DFT results

* beta-Zn2V2O7 (C2/m): DFT (LDA) (remark: doubtful) mean electron effective mass 1.30 m_e
* Ga2TeSe (P3m1), -0.8% biaxial strain in the (0001) plane: PBE+D3(BJ) mean electron effective mass 0.09 m_e
* Zn4GeSiO8 (I-4): DFT-r2SCAN mean electron effective mass 0.31 m_e
* Cl6CsRbTi (No. 216): rSCAN (remark: doubtful) mean electron effective mass 2.66 m_e
* O6Si2Ti (No. 21): optB88-vdW (remark: doubtful) mean electron effective mass 3.76 m_e
* ordered Hf0.5Zr0.25Ti0.25O2 (No. 121), -2% uniaxial strain along [110]: DFT-PBEsol (remark: doubtful) mean electron effective mass 2.40 m_e
* Br2N2VY (No. 160): DFT-PBE mean electron effective mass 5.55 m_e
* ScPb2NbO6 (Amm2), -1.5% biaxial strain in the (001) plane, other dimensions held: DFT-r2SCAN (remark: doubtful) mean electron effective mass 1.01 m_e
* chalcopyrite zinc germanium arsenide (No. 122), -1.5% biaxial strain in the (110) plane: DFT-r2SCAN mean electron effective mass 0.05 m_e
* ordered Sn0.25Si0.75O2 (No. 10), +1.5% uniaxial strain along [001]: vdW-DF mean electron effective mass 0.48 m_e
* BaO6PbZr2 (No. 38): DFT-PBE mean electron effective mass 0.64 m_e
* ordered WS0.5Se1.5, two-dimensional crystal: RPBE (remark: doubtful) mean electron effective mass 0.44 m_e